DFT results

Calculations on an SnS-type monolayer of SiGeTe2 (Si and Te above, Ge and Te below) (uniform polarization reversal at fixed lattice) with DFT-LDA (remark: not checked against measurements) yield a switching barrier of 12.12 meV per 4-atom cell.